r2SCAN+D3(BJ) run on thortveitite-type In2Ge2O7 (C2/m) finished: lowest optical phonon at the zone centre (negative if imaginary) = -31.54 cm⁻¹, mean electronic relative permittivity = 3.573, long-wavelength refractive index (mean over directions) = 1.890
r2SCAN+D3(BJ) run on Ta2Se (P4/nmm), +3% biaxial strain in the (001) plane, other dimensions held finished: lowest optical phonon at the zone centre (negative if imaginary) = 40.76 cm⁻¹